With ωB97M-V/SMD//B3LYP-D4, we obtain for the aqueous oxidation of the Si-Si bond of SiH(GeH3)(SiH3)-SiH3 (a cluster model of SiGe) by HO2⁻ (extra explicit H2O: 3, etchant: 1 mol/L, reaction type: multistep oxidation) (remark: this method missed its lab check) a relative electronic energy of the pre-reactive complex (separated reactants set to zero) of -34.6 kJ/mol, an electronic energy of the intermediate relative to the separated reactants (with the bond whole) of -44.7 kJ/mol, an electronic energy of the second transition state relative to the separated reactants (Si-O forms, Si-Si breaks and O-O breaks) of -8.8 kJ/mol and a product complex (PC) electronic energy relative to infinitely separated reactants of -541.4 kJ/mol.
With ωB97M-V/SMD//B3LYP-D4, we obtain for the aqueous cleavage of the Si-O bond of Si(OSiH3)(OH)2-OH (a cluster model of SiO2) by F⁻ (3 further explicit waters, etchant at 1 mol/L, associative path) (remark: this method missed its lab check) a relative electronic energy of the pre-reactive complex (separated reactants set to zero) of -64.5 kJ/mol, an electronic energy of the first transition state (Si-F bond formation) relative to the separated reactants of -33.9 kJ/mol, an electronic energy change on forming the intermediate adduct from the isolated reactants of -61.2 kJ/mol, an electronic energy of the second transition state (Si–O bond breaking with 2 hydrogen transfers) with respect to the isolated reactants of -0.4 kJ/mol and a product complex (PC) electronic energy relative to infinitely separated reactants of -51.6 kJ/mol.
Calculations on cleavage of the Si–C bond in SiF3-CH3, a molecular model of low-k organosilicate glass, by the HF2⁻ ion in water (2 additional explicit water molecules, 1 M etchant, associative mechanism) with ωB97M-V/SMD//B3LYP-D4 (remark: this method missed its lab check) yield a relative electronic energy of the pre-reactive complex (separated reactants set to zero) of -16.8 kJ/mol, an electronic energy of TS1 (Si–F bond formation and H transfer) relative to the separated reactants of -15.8 kJ/mol, an E_el(INT1, adduct) − E_el(separated reactants) of -48.9 kJ/mol, an electronic energy of the second transition state relative to the separated reactants (Si-F forms and H transfer) of -22.8 kJ/mol, an INT2 (adduct) electronic energy relative to infinitely separated reactants of -26.8 kJ/mol and an electronic energy of transition state 3, where the silicon–carbon bond breaks and hydrogen is transferred, relative to infinitely separated reactants of 55.3 kJ/mol.
Calculations on the aqueous cleavage of the Ge-Ge bond of Ge(GeH3)F2-GeH3 (a cluster model of germanium) by OH⁻ (3 further explicit waters, etchant at 1 mol/L, associative path) with ωB97M-V/SMD//B3LYP-D4 (remark: this method missed its lab check) yield a relative electronic energy of the pre-reactive complex (separated reactants set to zero) of -28.2 kJ/mol, an E_el(INT1, adduct) − E_el(separated reactants) of -114.1 kJ/mol, an INT2 electronic energy relative to infinitely separated reactants (bond broken, new substituent on the central atom) of -17.0 kJ/mol, an electronic energy of the third transition state (hydrogen transfer) with respect to the separated reactants of 18.3 kJ/mol and a product complex (PC) electronic energy relative to infinitely separated reactants of -120.1 kJ/mol.
With ωB97M-V/SMD//B3LYP-D4, we obtain for the aqueous cleavage of the Si-O bond of Si(OSi(OH)3)F2-OSi(OH)3 (a cluster model of SiO2) by HF with H3O⁺ (associative mechanism, 3 additional explicit waters, preformed etchant complex at 1 mol/L) (remark: this method missed its lab check) a relative electronic energy of the pre-reactive complex (separated reactants set to zero) of -56.6 kJ/mol, an electronic energy of TS1 (Si–F bond formation and H transfer) relative to the separated reactants of -34.5 kJ/mol, an E_el(INT1, adduct) − E_el(separated reactants) of -57.1 kJ/mol, an electronic energy of the second transition state (hydrogen transfer) with respect to the isolated reactants of -36.3 kJ/mol, an INT2 (adduct) electronic energy relative to infinitely separated reactants of -42.2 kJ/mol and an electronic energy change from the separated reactants to transition state 3 (Si-O bond dissociation) of -41.0 kJ/mol.
Calculations on the aqueous cleavage of the Sn-O bond of Sn(OH)3-OSn(OH)2CH3 (a cluster model of a tin-oxo resist) by acid hydrolysis with H3O⁺ (3 additional explicit water molecules, 1 M etchant, hydrolysis) with ωB97M-V/SMD//B3LYP-D4 (remark: this method missed its lab check; includes the metal's uptake of water; the metal may hold too few waters; forms with a further bridge, which can be much lower, were left out) yield a relative electronic energy of the pre-reactive complex (separated reactants set to zero) of -148.6 kJ/mol, a TS electronic energy relative to free reactants (Sn-O bond breaking) of -86.1 kJ/mol and a product complex (PC) electronic energy relative to infinitely separated reactants of -122.9 kJ/mol.
Calculations on the aqueous cleavage of the Si-N bond of Si(OH)3-NH2 (a cluster model of silicon nitride) by water (4 further explicit waters, in pure water, associative path) with ωB97M-V/SMD//B3LYP-D4 (remark: this method missed its lab check) yield a relative electronic energy of the pre-reactive complex (separated reactants set to zero) of -56.4 kJ/mol, an electronic energy of TS1 (Si–O bond formation and H transfer) relative to the separated reactants of -10.0 kJ/mol, an E_el(INT1, adduct) − E_el(separated reactants) of -15.9 kJ/mol, an electronic energy of the transition state involving 2 hydrogen transfers (TS2) referenced to the infinitely separated reactants of -13.0 kJ/mol, an INT2 (adduct) electronic energy relative to infinitely separated reactants of -79.1 kJ/mol and an electronic energy change from the separated reactants to transition state 3 (Si-N bond dissociation) of -57.2 kJ/mol.
With ωB97M-V/SMD//B3LYP-D4, we obtain for the aqueous cleavage of the Si-Si bond of Si(SiH3)2(OH)-SiH3 (a cluster model of silicon) by water (1 further explicit water, in pure water, direct path with no adduct) (remark: this method missed its lab check) a relative electronic energy of the pre-reactive complex (separated reactants set to zero) of -28.0 kJ/mol, an electronic energy of the transition state relative to the separated reactants (Si-O forms, Si-Si breaks and H transfer) of 91.0 kJ/mol and a product complex (PC) electronic energy relative to infinitely separated reactants of -105.5 kJ/mol.
With ωB97M-V/SMD//B3LYP-D4, we obtain for the aqueous cleavage of the Si-C bond of Si(CH2SiH3)2F-CH2SiH3 (a cluster model of SiC or SiCO) by OH⁻ (3 further explicit waters, etchant at 1 mol/L, associative path) (remark: this method missed its lab check) a relative electronic energy of the pre-reactive complex (separated reactants set to zero) of -29.9 kJ/mol, an electronic energy of the first transition state (Si-O bond formation) relative to the separated reactants of -20.2 kJ/mol, an electronic energy change on forming the intermediate adduct from the isolated reactants of -58.7 kJ/mol, an electronic energy of TS2 (Si-C bond cleavage and H transfer) relative to the separated reactants of 35.9 kJ/mol and a product complex (PC) electronic energy relative to infinitely separated reactants of -156.3 kJ/mol.
Calculations on the aqueous cleavage of the Sn-O bond of Sn(CH3)(OH)2-OSn(OH)2CH3 (a cluster model of a tin-oxo resist) by acid hydrolysis with H3O⁺ (3 further explicit waters, etchant at 1 mol/L, hydrolysis) with ωB97M-V/SMD//B3LYP-D4 (remark: this method missed its lab check; includes the metal's uptake of water; the metal may hold too few waters; forms with a further bridge, which can be much lower, were left out) yield a relative electronic energy of the pre-reactive complex (separated reactants set to zero) of -103.0 kJ/mol and a product complex (PC) electronic energy relative to infinitely separated reactants of -94.0 kJ/mol.
With ωB97M-V/SMD//B3LYP-D4, we obtain for the Si(NHSiH3)2(NH2)-NHSiH3 + H2O reaction in aqueous solution (Si–N cleavage, silicon nitride cluster model) (in neat water with 3 additional explicit waters, associative route) (remark: this method missed its lab check) a relative electronic energy of the pre-reactive complex (separated reactants set to zero) of -35.1 kJ/mol, an electronic energy of the first transition state (Si-O bond formation) relative to the separated reactants of 28.2 kJ/mol, an E_el(INT1, adduct) − E_el(separated reactants) of -63.4 kJ/mol, an electronic energy of the transition state involving 2 hydrogen transfers (TS2) referenced to the infinitely separated reactants of 6.1 kJ/mol, an INT2 (adduct) electronic energy relative to infinitely separated reactants of -31.0 kJ/mol and an electronic energy change from the separated reactants to transition state 3 (Si-N bond dissociation) of -26.6 kJ/mol.
Calculations on the aqueous cleavage of the Ge-Ge bond of Ge(GeH3)(OH)2-GeH3 (a cluster model of germanium) by H3PO4 (3 further explicit waters, etchant at 1 mol/L, associative path) with ωB97M-V/SMD//B3LYP-D4 (remark: this method missed its lab check) yield a relative electronic energy of the pre-reactive complex (separated reactants set to zero) of -58.5 kJ/mol, an electronic energy of TS1 (Ge–O bond formation and H transfer) relative to the separated reactants of 55.3 kJ/mol, an E_el(INT1, adduct) − E_el(separated reactants) of 37.8 kJ/mol, a TS2 electronic energy referenced to the free reactants (Ge-Ge bond-breaking step) of 72.6 kJ/mol, an INT2 electronic energy relative to infinitely separated reactants (bond broken, new substituent on the central atom) of 65.4 kJ/mol and a third transition-state electronic energy for 2 hydrogen transfers, referenced to infinitely separated reactants of 66.4 kJ/mol.